Formula, System, Functional, Shortest B-C distance (center to ligand) [Å], Longest B-C distance (center to ligand) [Å], B-S distance [Å], Smallest C-B-C angle [degrees], Largest C-B-C angle [degrees], Smallest C-B-S angle [degrees]
gaseous BMe3(SMe2)⁺, "doublet, cation of: (dimethyl sulfide)trimethylboron", ωB97X-D3(BJ), 1.571, 2.091, 1.947, 100, 125, 97